Simulation summary

Q: What does HSE12+SOC give for ZrNbC [P-62m] (lattice fixed to that of ZrWC)?
A: The calculated bandgap energy is 0.00 eV.

Measurements on AlN (wurtzite, P63mc) find a density of 3230 kg/m³ (300 K).
Q: What does r2SCAN give for AlN [P63/mmc]?
A: The ρ is 4.045 g/cc, the average nearest-neighbor distance ⟨dNN⟩ is 2.035 Å, the length of lattice vector a is 2.833 Å, the cell length c is 4.841 Å and the mean distance between the nitrogen site and the 6 closest atoms is 2.035 Å.

Task: estimate the PBEsol result for V3W2Al [P4/mmm].
Answer: D(E) averaged from about 0.2 eV below to about 0.2 eV above EF 0.751 states/eV per atom, arithmetic mean of the Voigt and Reuss shear moduli 87.25 GPa, VRH Young's modulus 230.0 GPa, elastic stiffness constant C11 358.3 GPa, elastic stiffness constant C12 158.3 GPa and elastic stiffness constant C13 136.9 GPa

Task: estimate the MACE-MPA-0 (machine-learned potential) result for Ba3Zn2Sb4 [C2/m].
Answer: bulk elastic modulus 26 GPa

Task: estimate the PBEsol+SOC result for TiMnSn2O8 [Immm].
Answer: largest on-site spin moment 2.712 Bohr magnetons and largest single-atom μ_orb (magnitude) 0.027 Bohr magnetons

Task: estimate the OFR2 result for TiCoSi [P-62m] (ε_[11-20] = -1.2%, uniaxial).
Answer: calculated bandgap energy 0.00 eV

Task: estimate the PET-OMat-S+D3(BJ) (machine-learned potential) result for ordered Cs0.5K1.5AgSb [Pm].
Answer: heat of formation -0.36 eV per atom

Q: What does SOGGA give for ordered Hf0.5Zr0.5Zn [Fm-3m]?
A: The heat of formation is -0.26 eV per atom.